Computed values

Pt in Fm-3m, neutral Pt vacancy, 27-atom cell; DFT (PBE); D(E) averaged from about 0.4 eV below to about 0.4 eV above E_F 1.381 states/eV per atom
InGaAl2N4 in Pm, neutral N vacancy (V(N)) (site 3 of 4), 32-atom cell, chemical potentials of the pure elements; PET-OMat-S+D3(BJ) (machine-learned potential); defect formation energy 3.23 eV
Cu2MnSn in Cmcm, (001) surface, 8.6 Å film; WC; net spin moment 0.93 Bohr magnetons per atom
SiS2 in P2_1/c, B substitutional on Si (B(Si)), 1 in every 12 substituted; SevenNet-0+D3(BJ) (machine-learned potential); substitutional energy 1.21 eV
CsCl-type FeRh, (110) surface, slab thickness = 8.5 Å; DFT (PBE); work function 4.80 eV
InGaSSe in R3m; HSE06@PBE; theoretical smallest valence-to-conduction band gap at the same k-point 1.321 eV
CrAs in Pnma, (010) surface, slab thickness = 7.2 Å; DFT (PBE); work function 4.75 eV
BiTeI in P63mc, sheet, 2 layers; r²SCAN+D3(BJ); cleavage energy E_cl 0.26 J/m2
MgAgLuB6 in Amm2; revPBE (remark: doubtful: it includes the strain energy of another functional's geometry); formation energy -0.10 eV atom⁻¹
Cd2HgS2Te in P3m1; PET-MAD-S 1.6 (machine-learned potential); K_0 47 GPa
ScInGeSiO7 in P1; DFT (r2SCAN) (remark: doubtful: it includes the strain energy of another functional's geometry); ΔE_mix vs. Cm In2GeSiO7 and Cm Sc2GeSiO7 2.124 meV/atom
Al2Ga4P2As3Sb in Cm; DFT (PBEsol); formation energy -0.31 eV atom⁻¹
GaAlS3 in R-3; DFT (r2SCAN) (remark: doubtful: it includes the strain energy of another functional's geometry); formation energy -0.94 eV atom⁻¹
Si2GeC in P-4m2; DFT (PBEsol); cell volume per atom 15.0 Å3/atom
Ac2ZnPb in Fm-3m, Sr substitutional on Ac (Sr(Ac)), 1 in every 16 substituted; PET-OMat-S (machine-learned potential); substitutional energy -0.09 eV
cubic antiperovskite Ca3GeO in Pm-3m; SevenNet-0 (machine-learned potential); longitudinal acoustic velocity (polycrystalline average) 5.602 km/s; transverse acoustic velocity v_T in polycrystalline form 3.181 km/s; θ_D from the mean sound velocity 379.9 K
cubic Mo4GaS8, (001) surface, slab thickness = 14.5 Å; r²SCAN+D3(BJ)-ATM; D(E) averaged from about 0.2 eV below to about 0.2 eV above E_F 0.263 states/eV per atom; spin polarization ratio near the Fermi energy -43.80 %; maximum spin magnetic moment on a single atom 0.179 μ_B
rutile HfO2 in P4_2/mnm, (001) surface, slab thickness = 8.1 Å; HSEsol; theoretical electronic band gap 4.62 eV; vs observed: bulk HfO2 (monoclinic, P21/c): band gap 5.7 eV
MoSeTe in P-3m1, isolated sheet, 4L; DFT (r2SCAN); VBM depth below vacuum 5.11 eV
LiPd in P-6m2; vdW-DF-C09; D(E) averaged from about 0.4 eV below to about 0.4 eV above E_F 0.309 states/eV per atom
HgZnSe2 in P3m1, (11-20) surface, slab thickness = 8.3 Å; DFT (PBEsol); CBM depth below vacuum 4.41 eV
Ni2SiO4 spinel, Bi substitutional on Si (Bi(Si)), 1 in every 4 substituted; vdW-DF-cx (remark: doubtful: it includes the strain energy of another functional's geometry); substitutional energy 5.74 eV
CdZnSiO4 in Imma; MACE-MPA-0 (machine-learned potential); θ_D from the mean sound velocity 440.1 K
Ti2PbBiO6 in R3, sheet, 1 layer; DFT (r2SCAN); work function 1.99 eV